We ran r²SCAN with HSE06 band edges on Sb(Ge) in GeSi2O6 (C2/c) (at the allowed chemical potentials that minimize its formation energy) and found that its formation energy with Fermi level in mid gap is 1.86 eV.

When Nb on Hf's site in Hf2ON2 (P1) (site 1a at 0.51 0.0 0.49, in the growth that favours it most) is calculated with r²SCAN with HSE06 band edges, the formation energy with Fermi level in mid gap is 0.13 eV.

We ran r²SCAN with HSE06 band edges on O(i) in Ba3Sc4O9 (R-3m) (at the allowed chemical potentials that minimize its formation energy) (remark: further charges may be stable) and found that its formation energy with Fermi level in mid gap is 0.52 eV.

When Mn on Ag's site in K3Ag3As2 (R-3m) (in the growth that favours it most) is calculated with r²SCAN+rVV10 with HSE06 band edges, the formation energy with Fermi level in mid gap is 1.08 eV.

When Ba on Zn's site in BaZn3Sn4O12 (Im-3) (in the growth that favours it most) is calculated with r²SCAN with HSE06 band edges, the formation energy with Fermi level in mid gap is 2.19 eV.

When La(Ba) in BaSbO2Cl (Cmcm) (at the allowed chemical potentials that minimize its formation energy) is calculated with r²SCAN with HSE06 band edges (remark: further charges may be stable), the formation energy with Fermi level in mid gap is 0.67 eV.

We ran r²SCAN with HSE06 band edges on Ba(Hf) in Ba2Hf3O8 (C2/m) (Wyckoff position 4h (0, 0.26, 0.5), at the chemical potential limit most favourable to the defect) and found that its formation energy with Fermi level in mid gap is 1.84 eV.

When Fe(Mg) in MgHgO2 (R-3m) (atomic chemical potentials pinned by the products of host decomposition) is calculated with r²SCAN with HSE06 band edges, the formation energy with Fermi level in mid gap is 0.04 eV.

We ran r²SCAN with HSE06 band edges on Ta(Y) in T-yttrium tantalate (at the allowed chemical potentials that minimize its formation energy) (remark: further charges may be stable) and found that its formation energy with Fermi level in mid gap is -0.82 eV.

We ran r²SCAN with HSE06 band edges on Mn(Cu) in chalcopyrite copper aluminum sulfide (at the allowed chemical potentials that minimize its formation energy) and found that its formation energy with Fermi level in mid gap is 0.70 eV.

We ran r²SCAN with HSE06 band edges on Sb on Ge's site in Ge(SeO3)2 (Pa-3) (in the growth that favours it most) (remark: further charges may be stable) and found that its formation energy with Fermi level in mid gap is -0.05 eV.

We ran r²SCAN+rVV10 with HSE06 band edges on Gd(Ca) in SrCa2BiN (P4/mmm) (at the allowed chemical potentials that minimize its formation energy) (remark: further charges may be stable) and found that its formation energy with Fermi level in mid gap is 0.51 eV.

When Nb(Hf) in hafnium(IV) nitride (Hf3N4) (C2/m) (4i site at (0.23, 0, 0.73), under the growth conditions most favorable for the defect) is calculated with r²SCAN with HSE06 band edges (remark: further charges may be stable), the formation energy with Fermi level in mid gap is -0.42 eV.

When Eu on Sr's site in SrTiN2 (P4/nmm) (in the growth that favours it most) is calculated with r²SCAN with HSE06 band edges, the formation energy with Fermi level in mid gap is -0.10 eV.

When F(S) in Bi2OS2 (P4/nmm) (2c site (0.25, 0.25, 0.81), most favorable growth conditions for this defect) is calculated with r²SCAN+rVV10 with HSE06 band edges (remark: further charges may be stable), the formation energy with Fermi level in mid gap is 0.08 eV.

When Zn(Sn) in zinc hexafluorostannate (ZnSnF6) (R-3) (at the allowed chemical potentials that minimize its formation energy) is calculated with r²SCAN with HSE06 band edges (remark: further charges may be stable), the formation energy with Fermi level in mid gap is 1.42 eV.